DFT results

According to HSE06 ΔSCF on r²SCAN+rVV10 geometries, a surface Hf atom (bonded to 6 O, and to O of the adsorbate; 1.1 Å below the adsorbate-free surface's top heavy atom) beside intact adsorbed RuO4 on HfO2(001) (monoclinic, hydroxylated, bridging OH at 7.6 nm⁻²) (coverage 0.95 per nm²) (remark: its lab check passed, but had no case like this; less sure for a transition metal in a compound) has a XPS chemical shift of Hf 4f7/2 from the substrate component of 0.14 eV.